Simulation summary

When one Cl atom filling a single Al vacancy in the top atomic layer of the Al-terminated (110) facet of Al₃Ta (Cl moves off-site on relaxation) is calculated with rev-vdW-DF2 (remark: this method missed its lab check on pure metals), the formation energy of substitutional Cl on the Al site relative to HCl(g) − 1/2 H₂(g) and Al(s) is -0.25 eV and the ΔE_seg (this site minus the equivalent site at 5.3 Å depth) is -3.75 eV.
We ran RPBE on rescaled rev-vdW-DF2 geometries on Ge_Mo in the outermost atomic layer of Mo(100) (remark: the same calculation in rev-vdW-DF2 missed its lab check on pure metals) and found that its substitution energy of Ge for Mo relative to bulk Ge and bulk Mo is -1.64 eV and its ΔE_seg (this site minus the equivalent site at 4.6 Å depth) is -2.11 eV.
We ran r2SCAN+rVV10 on rescaled rev-vdW-DF2 geometries on Ti in place of one Al atom 2.1 Å below the Al/Ru-terminated RuAl(110) surface (remark: the same calculation in rev-vdW-DF2 missed its lab check on pure metals; the slab may have a lower magnetic state) and found that its substitution energy of Ti for Al relative to bulk Ti and bulk Al is -0.71 eV and its ΔE_seg (this site minus the equivalent site at 4.2 Å depth) is -0.04 eV.
When a single Cl-for-Si substitution in the surface plane of Ti₅Si₃(0001) with mixed Si/Ti termination is calculated with r2SCAN+rVV10 on rescaled rev-vdW-DF2 geometries (remark: the same calculation in rev-vdW-DF2 missed its lab check on pure metals; the slab may have a lower magnetic state; metastable, as the impurity lies lower away from the site), the formation energy of substitutional Cl on the Si site relative to HCl(g) − 1/2 H₂(g) and Si(s) is -0.53 eV and the ΔE_seg (this site minus the equivalent site at 5.1 Å depth) is -2.77 eV.
We ran RPBE on rescaled rev-vdW-DF2 geometries on C in place of one Ir atom 4.4 Å below the Ir(111) surface (C relaxes off the site) (remark: the same calculation in rev-vdW-DF2 missed its lab check on pure metals) and found that its reaction energy for C substitution on the Ir site, consuming CH₄(g) and producing 2 H₂(g) and Ir(s) is 4.61 eV.
When Zn in place of one Si atom 2.5 Å below the Ni/Si-terminated NiSi(111) surface (axes b < a < c) is calculated with RPBE on rescaled rev-vdW-DF2 geometries (remark: the same calculation in rev-vdW-DF2 missed its lab check on pure metals), the substitution energy of Zn for Si relative to bulk Zn and bulk Si is 0.74 eV and the ΔE_seg (this site minus the equivalent site at 4.9 Å depth) is 0.12 eV.
When Pt_W in W(110) (site depth 4.4 Å) is calculated with RPBE on rescaled rev-vdW-DF2 geometries (remark: the same calculation in rev-vdW-DF2 missed its lab check on pure metals), the substitution energy of Pt for W relative to bulk Pt and bulk W is 0.87 eV.
We ran RPBE on rescaled rev-vdW-DF2 geometries on a single Ru-for-Cu substitution 1.0 Å under the terminating Al plane of θ-CuAl₂(001) (remark: the same calculation in rev-vdW-DF2 missed its lab check on pure metals) and found that its substitution energy of Ru for Cu relative to bulk Ru and bulk Cu is -1.16 eV and its ΔE_seg (this site minus the equivalent site at 3.5 Å depth) is -0.12 eV.
When B in place of one Si atom in the top plane of the Si-terminated hexagonal MoSi2(10-11) surface (B moves off-site on relaxation) is calculated with BEEF-vdW on rescaled rev-vdW-DF2 geometries (remark: the same calculation in rev-vdW-DF2 missed its lab check on pure metals; metastable, as a structure with a displaced host atom lies lower), the E_form(B_Si) with respect to BH₃(g) − 3/2 H₂(g) and solid Si is 0.21 eV and the ΔE_seg (this site minus the equivalent site at 4.5 Å depth) is -0.35 eV.
We ran RPBE on rescaled rev-vdW-DF2 geometries on O in place of one Ta atom 0.9 Å below the N-terminated ε-TaN(10-11) surface (O relaxes off the site) (remark: the same calculation in rev-vdW-DF2 missed its lab check on pure metals; a host atom moved far off its site; metastable, as the impurity lies over 1 eV lower away from the site) and found that its incorporation energy of O in place of Ta (vs. gaseous H₂O less H₂ for O, crystalline Ta for the removed atom) is 2.25 eV.
We ran RPBE on rescaled rev-vdW-DF2 geometries on Br in place of one Ni atom 3.8 Å below the Si-terminated NiSi2(111) surface (Br relaxes off the site) (remark: the same calculation in rev-vdW-DF2 missed its lab check on pure metals) and found that its substitution energy with Br referenced to HBr(g) − ½ H₂(g) and Ni to ferromagnetic bulk Ni is 6.43 eV.
When a single Ni-for-Nb substitution 0.7 Å under the terminating Si plane of NbSi₂(101̄2) is calculated with BEEF-vdW on rescaled rev-vdW-DF2 geometries (remark: the same calculation in rev-vdW-DF2 missed its lab check on pure metals), the substitutional formation energy referenced to ferromagnetic solid Ni and to solid Nb is 0.70 eV and the ΔE_seg (this site minus the equivalent site at 4.1 Å depth) is -1.65 eV.
When a single Ti-for-Ir substitution 0.8 Å under the terminating Si plane of IrSi(011) (lattice constants ordered b < a < c) is calculated with RPBE on rescaled rev-vdW-DF2 geometries (remark: the same calculation in rev-vdW-DF2 missed its lab check on pure metals), the substitution energy of Ti for Ir relative to bulk Ti and bulk Ir is 0.17 eV and the ΔE_seg (this site minus the equivalent site at 3.5 Å depth) is 0.20 eV.
When substitutional C on one Si site 5.6 Å below the Si-terminated ZrSi₂(021) surface (axes c < a < b) is calculated with rev-vdW-DF2 (remark: this method missed its lab check on pure metals), the reaction energy for C substitution on the Si site, consuming CH₄(g) and producing 2 H₂(g) and Si(s) is 2.93 eV.
When a substitutional bromine impurity on a host site 4.5 Å below the stepped (211) face of rhodium is calculated with RPBE on rescaled rev-vdW-DF2 geometries (remark: the same calculation in rev-vdW-DF2 missed its lab check on pure metals), the formation energy of substitutional Br on the Rh site relative to HBr(g) − 1/2 H₂(g) and Rh(s) is 3.74 eV.
When a single Cu-for-Al substitution 2.2 Å under the mixed Al–Rh termination of RhAl(110) is calculated with rev-vdW-DF2 (remark: this method missed its lab check on pure metals; run without spin, though it may be magnetic), the substitution energy of Cu for Al relative to bulk Cu and bulk Al is 2.04 eV and the ΔE_seg (this site minus the equivalent site at 4.3 Å depth) is 0.20 eV.
We ran BEEF-vdW on rescaled rev-vdW-DF2 geometries on substitutional I on the Ti site 4.2 Å below the Si-terminated C49-TiSi₂(021) surface (axes a < c < b) (remark: the same calculation in rev-vdW-DF2 missed its lab check on pure metals; the real surface would probably be partly covered by its own adatoms) and found that its formation energy of substitutional I on the Ti site relative to HI(g) − 1/2 H₂(g) and Ti(s) is 7.66 eV.
We ran r2SCAN+rVV10 on rescaled rev-vdW-DF2 geometries on O in place of one Al atom in the top plane of the Al/Ir-terminated IrAl(110) surface (O relaxes off the site) (remark: the same calculation in rev-vdW-DF2 missed its lab check on pure metals) and found that its incorporation energy of O in place of Al (vs. gaseous H₂O less H₂ for O, crystalline Al for the removed atom) is 3.51 eV.
When F in place of one Co atom 0.2 Å below the Al/Co-terminated CoAl(110) surface (F relaxes off the site) is calculated with rev-vdW-DF2 (remark: this method missed its lab check on pure metals; run without spin, though it may be magnetic), the substitution energy with F referenced to HF(g) − ½ H₂(g) and Co to ferromagnetic bulk Co is -0.81 eV and the ΔE_seg (this site minus the equivalent site at 4.1 Å depth) is -3.17 eV.
We ran rev-vdW-DF2 on Mg in place of one Si atom in the top plane of the Si-terminated CoSi2(111) surface (remark: this method missed its lab check on pure metals; the thin clean slab is slightly more stable with its upper planes slid) and found that its substitution energy of Mg for Si relative to bulk Mg and bulk Si is 0.38 eV and its ΔE_seg (this site minus the equivalent site at 6.1 Å depth) is -0.79 eV.
We ran PBEsol on r2SCAN geometries on Pt substituting for Ta in amorphous TaN (averaged over the different sites) (remark: not checked against measurements; a learned potential made the glass) and found that its energy of substitution with Pt and Ta chemical potentials taken from the bulk elements is 2.97 eV.
When a single Mg-for-Ta substitution 4.2 Å under the terminating Si plane of TaSi₂(101̄2) is calculated with RPBE on rescaled rev-vdW-DF2 geometries (remark: the same calculation in rev-vdW-DF2 missed its lab check on pure metals), the substitution energy of Mg for Ta relative to bulk Mg and bulk Ta is 2.80 eV.
When F in place of one Cu atom 5.4 Å below the Cu(100) surface is calculated with BEEF-vdW on rescaled rev-vdW-DF2 geometries (remark: the same calculation in rev-vdW-DF2 missed its lab check on pure metals), the formation energy of substitutional F on the Cu site relative to HF(g) − 1/2 H₂(g) and Cu(s) is 1.70 eV.
When substitutional Ni at the W site 1.2 Å below the Si-terminated (112) surface of tetragonal WSi₂ is calculated with RPBE on rescaled rev-vdW-DF2 geometries (remark: the same calculation in rev-vdW-DF2 missed its lab check on pure metals), the substitutional formation energy referenced to ferromagnetic solid Ni and to solid W is 0.69 eV and the ΔE_seg (this site minus the equivalent site at 5.1 Å depth) is -0.60 eV.